Computed values

- Tb18YOs35Si36 (C2): r2SCAN density 11.61 g/cm³, energy above competing phases 30 meV/atom, states at Fermi level 0.51 per eV per atom
- Pt3CuAl (Cmmm): r2SCAN density 15.85 g/cm³, energy above competing phases 39 meV/atom, cohesive energy 5.50 eV/atom, states at Fermi level 0.47 per eV per atom
- SnZrF6 (P2/c, no. 13): r2SCAN+rVV10 density 5.01 g/cm³, energy above competing phases -5 meV/atom, cohesive energy 5.32 eV/atom; vs measured: SnZrF6 (phase not stated): density 4.21 g/cm³ (298 K)
- body-centered cubic Zr: r2SCAN density 6.61 g/cm³, cohesive energy 5.56 eV/atom, states at Fermi level 1.687 per eV per atom; vs measured: density 6.45 g/cm³ (β, high-temperature phase, first solid formed on freezing); Zr (P63/mmc): cohesive energy 6.31 eV per atom (heat of atomization)